First-principles data

[r²SCAN] AsErTe in No. 62: F_vib including zero-point energy at 50 K = 22 meV per atom, F_vib including zero-point energy at 100 K = 17 meV per atom, F_vib including zero-point energy at 200 K = -8 meV per atom, F_vib including zero-point energy at 298 K = -44 meV per atom, F_vib including zero-point energy at 600 K = -200 meV per atom, F_vib including zero-point energy at 1000 K = -465 meV per atom
[r²SCAN] GeMn₂S₄ in No. 62: F_vib including zero-point energy at 50 K = 38 meV per atom, F_vib including zero-point energy at 100 K = 35 meV per atom, F_vib including zero-point energy at 200 K = 19 meV per atom, F_vib including zero-point energy at 298 K = -7 meV per atom, F_vib including zero-point energy at 600 K = -129 meV per atom, F_vib including zero-point energy at 1000 K = -350 meV per atom
[r²SCAN] half-Heusler BiRhTi: F_vib including zero-point energy at 50 K = 29 meV per atom, F_vib including zero-point energy at 100 K = 25 meV per atom, F_vib including zero-point energy at 200 K = 5 meV per atom, F_vib including zero-point energy at 298 K = -25 meV per atom, F_vib including zero-point energy at 600 K = -163 meV per atom, F_vib including zero-point energy at 1000 K = -405 meV per atom
[r²SCAN] Ca3AsN in Pnma: F_vib including zero-point energy at 50 K = 39 meV per atom, F_vib including zero-point energy at 100 K = 36 meV per atom, F_vib including zero-point energy at 200 K = 20 meV per atom, F_vib including zero-point energy at 298 K = -6 meV per atom, F_vib including zero-point energy at 600 K = -128 meV per atom, F_vib including zero-point energy at 1000 K = -348 meV per atom
[r²SCAN] ClHSr in No. 129: F_vib including zero-point energy at 50 K = 71 meV per atom, F_vib including zero-point energy at 100 K = 68 meV per atom, F_vib including zero-point energy at 200 K = 53 meV per atom, F_vib including zero-point energy at 298 K = 30 meV per atom, F_vib including zero-point energy at 600 K = -75 meV per atom, F_vib including zero-point energy at 1000 K = -268 meV per atom
[r2SCAN+rVV10] cesium lithium ruthenium chloride (Cs₂LiRuCl₆) in No. 164: F_vib including zero-point energy at 50 K = 29 meV per atom, F_vib including zero-point energy at 100 K = 23 meV per atom, F_vib including zero-point energy at 200 K = 0.0 meV per atom, F_vib including zero-point energy at 298 K = -33 meV per atom, F_vib including zero-point energy at 600 K = -179 meV per atom, F_vib including zero-point energy at 1000 K = -432 meV per atom
[r²SCAN] Sc3SiSe2 in C2/c: F_vib including zero-point energy at 50 K = 36 meV per atom, F_vib including zero-point energy at 100 K = 34 meV per atom, F_vib including zero-point energy at 200 K = 18 meV per atom, F_vib including zero-point energy at 298 K = -7 meV per atom, F_vib including zero-point energy at 600 K = -128 meV per atom, F_vib including zero-point energy at 1000 K = -347 meV per atom
[r²SCAN] B₂MgO₅Sr in No. 14: F_vib including zero-point energy at 50 K = 100 meV per atom, F_vib including zero-point energy at 100 K = 98 meV per atom, F_vib including zero-point energy at 200 K = 91 meV per atom, F_vib including zero-point energy at 298 K = 78 meV per atom, F_vib including zero-point energy at 600 K = 6 meV per atom, F_vib including zero-point energy at 1000 K = -138 meV per atom
[r²SCAN] La₆O₁₂Sb₄Se₃ in No. 227: F_vib including zero-point energy at 50 K = 47 meV per atom, F_vib including zero-point energy at 100 K = 43 meV per atom, F_vib including zero-point energy at 200 K = 27 meV per atom, F_vib including zero-point energy at 298 K = 2 meV per atom, F_vib including zero-point energy at 600 K = -114 meV per atom, F_vib including zero-point energy at 1000 K = -326 meV per atom
[r²SCAN] paralstonite BaC₂CaO₆: F_vib including zero-point energy at 50 K = 97 meV per atom, F_vib including zero-point energy at 100 K = 95 meV per atom, F_vib including zero-point energy at 200 K = 85 meV per atom, F_vib including zero-point energy at 298 K = 68 meV per atom, F_vib including zero-point energy at 600 K = -16 meV per atom, F_vib including zero-point energy at 1000 K = -176 meV per atom
[r2SCAN+U] strontium iron rhodium oxide (Sr₂FeRhO₆) in No. 148: F_vib including zero-point energy at 50 K = 56 meV per atom, F_vib including zero-point energy at 100 K = 54 meV per atom, F_vib including zero-point energy at 200 K = 43 meV per atom, F_vib including zero-point energy at 298 K = 24 meV per atom, F_vib including zero-point energy at 600 K = -74 meV per atom, F_vib including zero-point energy at 1000 K = -260 meV per atom
[r²SCAN] SrNbO3 in Pnma: F_vib including zero-point energy at 50 K = 58 meV per atom, F_vib including zero-point energy at 100 K = 56 meV per atom, F_vib including zero-point energy at 200 K = 45 meV per atom, F_vib including zero-point energy at 298 K = 26 meV per atom, F_vib including zero-point energy at 600 K = -71 meV per atom, F_vib including zero-point energy at 1000 K = -255 meV per atom
[r²SCAN] calcium nickel germanide (CaNiGe₂) in No. 63: F_vib including zero-point energy at 50 K = 31 meV per atom, F_vib including zero-point energy at 100 K = 27 meV per atom, F_vib including zero-point energy at 200 K = 9 meV per atom, F_vib including zero-point energy at 298 K = -21 meV per atom, F_vib including zero-point energy at 600 K = -154 meV per atom, F_vib including zero-point energy at 1000 K = -389 meV per atom
[r²SCAN] BaMgSn intermetallic in No. 62: F_vib including zero-point energy at 50 K = 21 meV per atom, F_vib including zero-point energy at 100 K = 14 meV per atom, F_vib including zero-point energy at 200 K = -13 meV per atom, F_vib including zero-point energy at 298 K = -52 meV per atom, F_vib including zero-point energy at 600 K = -214 meV per atom, F_vib including zero-point energy at 1000 K = -490 meV per atom
[r²SCAN] B₃O₉RbSr₄ in No. 40: F_vib including zero-point energy at 50 K = 80 meV per atom, F_vib including zero-point energy at 100 K = 78 meV per atom, F_vib including zero-point energy at 200 K = 67 meV per atom, F_vib including zero-point energy at 298 K = 49 meV per atom, F_vib including zero-point energy at 600 K = -41 meV per atom, F_vib including zero-point energy at 1000 K = -212 meV per atom
[r²SCAN] magnesium oxide (MgO): F_vib including zero-point energy at 50 K = 75 meV per atom, F_vib including zero-point energy at 100 K = 74 meV per atom, F_vib including zero-point energy at 200 K = 70 meV per atom, F_vib including zero-point energy at 298 K = 60 meV per atom, F_vib including zero-point energy at 600 K = -7 meV per atom, F_vib including zero-point energy at 1000 K = -150 meV per atom
[r2SCAN+rVV10] MoS₆Se₂W₃ in No. 156: F_vib including zero-point energy at 50 K = 49 meV per atom, F_vib including zero-point energy at 100 K = 47 meV per atom, F_vib including zero-point energy at 200 K = 35 meV per atom, F_vib including zero-point energy at 298 K = 15 meV per atom, F_vib including zero-point energy at 600 K = -88 meV per atom, F_vib including zero-point energy at 1000 K = -281 meV per atom
[r²SCAN] Er3Ag3Ga8 in Immm: F_vib including zero-point energy at 50 K = 23 meV per atom, F_vib including zero-point energy at 100 K = 17 meV per atom, F_vib including zero-point energy at 200 K = -7 meV per atom, F_vib including zero-point energy at 298 K = -43 meV per atom, F_vib including zero-point energy at 600 K = -198 meV per atom, F_vib including zero-point energy at 1000 K = -463 meV per atom
[r2SCAN+U] CaO₆Si₂V in No. 15: F_vib including zero-point energy at 50 K = 87 meV per atom, F_vib including zero-point energy at 100 K = 86 meV per atom, F_vib including zero-point energy at 200 K = 80 meV per atom, F_vib including zero-point energy at 298 K = 68 meV per atom, F_vib including zero-point energy at 600 K = -3 meV per atom, F_vib including zero-point energy at 1000 K = -148 meV per atom
[r2SCAN+rVV10] I₂La₂Te in No. 166: F_vib including zero-point energy at 50 K = 15 meV per atom, F_vib including zero-point energy at 100 K = 7 meV per atom, F_vib including zero-point energy at 200 K = -26 meV per atom, F_vib including zero-point energy at 298 K = -70 meV per atom, F_vib including zero-point energy at 600 K = -252 meV per atom, F_vib including zero-point energy at 1000 K = -552 meV per atom
[r²SCAN] TbNiIn2 in Cmcm: F_vib including zero-point energy at 50 K = 22 meV per atom, F_vib including zero-point energy at 100 K = 16 meV per atom, F_vib including zero-point energy at 200 K = -9 meV per atom, F_vib including zero-point energy at 298 K = -45 meV per atom, F_vib including zero-point energy at 600 K = -202 meV per atom, F_vib including zero-point energy at 1000 K = -469 meV per atom
[r²SCAN] Al₂CaS₂Se₂ in No. 66: F_vib including zero-point energy at 50 K = 41 meV per atom, F_vib including zero-point energy at 100 K = 37 meV per atom, F_vib including zero-point energy at 200 K = 21 meV per atom, F_vib including zero-point energy at 298 K = -5 meV per atom, F_vib including zero-point energy at 600 K = -126 meV per atom, F_vib including zero-point energy at 1000 K = -345 meV per atom
[r²SCAN] C₆LaN₉ in No. 63: F_vib including zero-point energy at 50 K = 121 meV per atom, F_vib including zero-point energy at 100 K = 119 meV per atom, F_vib including zero-point energy at 200 K = 108 meV per atom, F_vib including zero-point energy at 298 K = 91 meV per atom, F_vib including zero-point energy at 600 K = 9 meV per atom, F_vib including zero-point energy at 1000 K = -148 meV per atom
[r²SCAN] AsB₂P in No. 122: F_vib including zero-point energy at 50 K = 92 meV per atom, F_vib including zero-point energy at 100 K = 91 meV per atom, F_vib including zero-point energy at 200 K = 87 meV per atom, F_vib including zero-point energy at 298 K = 77 meV per atom, F_vib including zero-point energy at 600 K = 16 meV per atom, F_vib including zero-point energy at 1000 K = -118 meV per atom
[r²SCAN] BiMgO₅P in No. 14: F_vib including zero-point energy at 50 K = 81 meV per atom, F_vib including zero-point energy at 100 K = 79 meV per atom, F_vib including zero-point energy at 200 K = 70 meV per atom, F_vib including zero-point energy at 298 K = 54 meV per atom, F_vib including zero-point energy at 600 K = -27 meV per atom, F_vib including zero-point energy at 1000 K = -188 meV per atom
[r²SCAN] BaCaPb intermetallic in No. 62: F_vib including zero-point energy at 50 K = 15 meV per atom, F_vib including zero-point energy at 100 K = 6 meV per atom, F_vib including zero-point energy at 200 K = -27 meV per atom, F_vib including zero-point energy at 298 K = -73 meV per atom, F_vib including zero-point energy at 600 K = -256 meV per atom, F_vib including zero-point energy at 1000 K = -559 meV per atom
[r2SCAN+U] γ-MnO₂ in No. 12: F_vib including zero-point energy at 50 K = 83 meV per atom, F_vib including zero-point energy at 100 K = 83 meV per atom, F_vib including zero-point energy at 200 K = 78 meV per atom, F_vib including zero-point energy at 298 K = 68 meV per atom, F_vib including zero-point energy at 600 K = 4 meV per atom, F_vib including zero-point energy at 1000 K = -135 meV per atom
[r²SCAN] LiP5 in Pna21: F_vib including zero-point energy at 50 K = 52 meV per atom, F_vib including zero-point energy at 100 K = 50 meV per atom, F_vib including zero-point energy at 200 K = 39 meV per atom, F_vib including zero-point energy at 298 K = 18 meV per atom, F_vib including zero-point energy at 600 K = -82 meV per atom, F_vib including zero-point energy at 1000 K = -273 meV per atom
[r²SCAN] Ba₄F₂O₃ in No. 12: F_vib including zero-point energy at 50 K = 31 meV per atom, F_vib including zero-point energy at 100 K = 27 meV per atom, F_vib including zero-point energy at 200 K = 6 meV per atom, F_vib including zero-point energy at 298 K = -25 meV per atom, F_vib including zero-point energy at 600 K = -162 meV per atom, F_vib including zero-point energy at 1000 K = -404 meV per atom
[r2SCAN+rVV10] CrSbSe4 in C2/m: F_vib including zero-point energy at 50 K = 28 meV per atom, F_vib including zero-point energy at 100 K = 24 meV per atom, F_vib including zero-point energy at 200 K = 4 meV per atom, F_vib including zero-point energy at 298 K = -28 meV per atom, F_vib including zero-point energy at 600 K = -168 meV per atom, F_vib including zero-point energy at 1000 K = -413 meV per atom
[r2SCAN+rVV10] silver niobium fluoride (AgNb₂F₁₂) in No. 2: F_vib including zero-point energy at 50 K = 53 meV per atom, F_vib including zero-point energy at 100 K = 49 meV per atom, F_vib including zero-point energy at 200 K = 34 meV per atom, F_vib including zero-point energy at 298 K = 9 meV per atom, F_vib including zero-point energy at 600 K = -103 meV per atom, F_vib including zero-point energy at 1000 K = -309 meV per atom
[r²SCAN] FeCo intermetallic in No. 227: F_vib including zero-point energy at 50 K = 42 meV per atom, F_vib including zero-point energy at 100 K = 40 meV per atom, F_vib including zero-point energy at 200 K = 29 meV per atom, F_vib including zero-point energy at 298 K = 8 meV per atom, F_vib including zero-point energy at 600 K = -99 meV per atom, F_vib including zero-point energy at 1000 K = -299 meV per atom